Computed values

Formula, Functional, Remark, Result
amorphous Si69Ta31 oxynitride with 12% N, a learned potential, -, density 3.858 g/cm³; number density 65.58 atoms/nm³; mean coordination of the cations 4.321
glassy Hf0.51Al0.49O0.952N0.535, r2SCAN+rVV10, a learned potential made the glass, density 7.260 g/cm³; Young's modulus 174 GPa; mean coordination of the cations 5.23; mean bond length 2.016 Å; formation energy -2.73 eV/atom
glassy 30.6Al2O3·30.6La2O3·38.7SiO2, HSE06, a learned potential made the glass, calculated gap with tail states 5.43 eV
glassy Si0.54B0.46O1.493N0.185, r2SCAN with HSE06's shift, a learned potential made the glass, calculated Tauc gap 5.75 eV; refractive index at 633 nm 1.502
glassy 61SnO2·25ZnO·14GeO2, r²SCAN, a learned potential made the glass, static dielectric constant 14.2
glassy Ge15Te19Se66, r2SCAN with HSE06's shift, a learned potential made the glass, refractive index at 1550 nm 2.900
glassy Si0.9Sr0.1O1.405N0.33, r2SCAN+rVV10, a learned potential made the glass, density 2.665 g/cm³; Young's modulus 82.5 GPa; mean coordination of the cations 4.23; mean bond length 1.805 Å; formation energy -2.59 eV/atom
glassy 50In2O3·41.3SiO2·8.7Al2O3, r2SCAN with HSE06's shift, a learned potential made the glass, refractive index at 633 nm 1.894